DFT results

Q: What does r2SCAN give for tetragonal PdSb2U (P4/nmm)?
A: The nearest neighbours (Pd–Sb) is 2.74 Å, the nearest neighbours (Sb–Sb) is 3.11 Å and the nearest neighbours (U–Sb) is 3.21 Å.